DFT results

Q: What does DFT-HSE06 give for SrYb3F8 (No. 221)?
A: The V/N is 15.2 Å³ per atom.

Q: What does HSEsol give for Rb2AgAs7 (No. 146)?
A: The V/N is 32.0 Å³ per atom.